First-principles data

formula, symmetry, theory, remark, mixing enthalpy with respect to I4/mmm Pt2CuGa and I4/mmm Pt2AgGa [meV per atom]
Ag1 Cu1 Ga2 Pt4, Cmmm, SG4, doubtful: it includes the strain energy of another functional's geometry, 10.85